[harmonic free energies on r2SCAN+rVV10//rev-vdW-DF2] an adlayer of NH3 on Ir(100), 1.19 nm² cell (remark: rough, and ignores reactions): steady coverage at thermodynamic equilibrium under 10 Pa NH3 at 200 °C = 3.4 per nm², steady coverage at thermodynamic equilibrium under 10 Pa NH3 at 300 °C = 0.8 per nm², steady coverage at thermodynamic equilibrium under 10 Pa NH3 at 400 °C = 0.0 per nm²